Simulation summary

yttrium oxytelluride [I4/mmm, #139], -0.8% equibiaxial strain in (110) / DFT-HSE06 / calculated Eg (direct) 3.097 eV
Mg4ScAg3 [Im-3m] / r2SCAN-L / DOS near EF (about ±0.4 eV) 0.631 states/eV per atom